crystal	symmetry	system	functional	remark	result
ordered In2.5Ga0.5Te4	No. 82	-	r2SCAN-L	-	mean density of states in a window of roughly ±0.4 eV centred on EF 0.306 states/eV per atom
SnGd	No. 221	-	PBEsol+SOC	-	net magnetization 3.6 Bohr magnetons per atom
CsMg3ZnPAs2	Pmm2	-	HSE06	doubtful: it includes the strain energy of another functional's geometry	E_f -0.7 eV/atom
L12 Pd3V	-	(001)-plane biaxial strain: +0.5%	PBEsol+DMFT	-	largest lasting magnetic moment of any d shell in the paramagnetic regime 1.740 μ_B; max. d-shell μ_inst 2.441 μ_B; quasiparticle mass renormalisation 2.640
WTa11	No. 65	-	r²SCAN	-	distance from tungsten to the furthest atom in its first coordination sphere 2.832 Å
Zn2BaCs2Se4	No. 12	-	BEEF-vdW	-	elastic Debye temperature θD 155.0 K
SnCoFe2	No. 216	-	RPA@PBEsol	doubtful: it includes the strain energy of another functional's geometry	E_f 0.0 eV/atom
InGa3S4	R3m	-	PET-OMAD-S+D3(BJ) (machine-learned potential)	-	GH 22.27 GPa; aggregate Young's modulus Y (VRH) 56.65 GPa; single-crystal elastic constant C11 101.1 GPa; single-crystal elastic constant C12 34.91 GPa; single-crystal elastic constant C13 16.07 GPa; single-crystal elastic constant C33 57.49 GPa
LaHfSbO6	P312	-0.5% biaxial strain in the (11-20) plane	MS1	-	median optical excitation energy 9.172 eV; strain energy per atom 0.572 meV per atom; avg. in-plane stress (+ = tension) -0.996 GPa
Al2Ga3InN6	No. 21	-	PBEsol	-	minimum optical phonon frequency ω_min at the Γ point (imaginary modes negative) 145.3 1/cm; direction-averaged optical dielectric constant 5.759; direction-averaged n(0) 2.400
ScN	No. 136	-	mTASK	-	electron effective mass m* 0.58 m0
Ta	Fm-3m	-	LAK	doubtful: it includes the strain energy of another functional's geometry	ΔE (vs. Cccm phase) 108.8 meV per atom
Li3PSe4	No. 31	-	PBE0	-	atomic volume 23 Å3/atom
Sn7Ni2La3	No. 65	uniaxial [010] strain of -1.6%	r²SCAN	-	distance from lanthanum to the furthest atom in its first coordination sphere 3.639 Å; mean strain normal to the load axis 0.401 %
BiZr2Sb3	No. 42	-	r²SCAN	-	E_f -0.5 eV/atom
NiPd3Mn4	No. 139	-	PBEsol	-	theoretical density 8.983 g cm⁻³; mean nearest-neighbour distance 2.611 Å; lattice parameter a 4.079 Å; unit-cell edge length c 13.28 Å; average Pd-site bond length (8 nearest neighbors) 2.642 Å